At the r2SCAN+U+rVV10 level, Na3In3CrBr8 in C2/m shows a hole eff. mass (6° from a) of 3.4 m₀, a m$_h$* along b of 9.7 m₀ and an effective mass of holes at 6° to the ab-plane normal of 12 m₀.